Simulation summary

r²SCAN-D4/SMD//B3LYP-D4 predicts that Ta-O bond breaking by F⁻(aq) in Ta₂O₅ modeled as a TaO(OH)₂-OTaO(OH)₂ cluster (1 M etchant, 3 extra explicit solvent waters, competing path to the lowest found, bond from metal to incoming group forms first) (remark: this method missed its lab check; the metal has fewer neighbors than in many solids, so may react far more easily than its film; the metal may hold too few waters; ωB97M-V's barriers on metals are below measured ones; forms with a further bridge, which can be much lower, were left out) has a Gibbs energy barrier at 25 °C (largest rise from the reactants or any minimum reached first) of 62.7 kJ/mol.

ωB97M-V/C-PCM//B3LYP-D4 gives the aqueous cleavage of the Si-O bond of Si(CH3)2(OH)-OSiH3 (a cluster model of a low-k organosilicate) by HO2⁻ (keeping its O-O bond) (3 further explicit waters, etchant at 1 mol/L, associative path) (remark: this method missed its lab check) a Gibbs energy barrier at 25 °C (largest rise from the reactants or any minimum reached first) of 55.5 kJ/mol and a log10 of the Eyring rate per bond in s⁻¹ (25 °C, 1 mol/L of etchant) of 3.1.